When Ir3 Si1 [I4/mcm] is calculated with r2SCAN, the net magnetization is 0.00 μB per atom.

When Ag2TeF6 [P42/mnm] is calculated with r²SCAN+rVV10, the ρ is 5.03 g/cm^3, the energy above the convex hull of competing phases is 114 meV per atom and the E_coh is 3.27 eV/atom.

When Sr2LaGaO5 [Fmmm] is calculated with r2SCAN, the ρ is 5.84 g/cm^3, the energy above the convex hull of competing phases is 4 meV per atom and the E_coh is 5.71 eV/atom.

We ran r2SCAN on a (201̄)-oriented Ni7 Pt4 surface [P1̄] and found that its work function φ is 4.92 eV.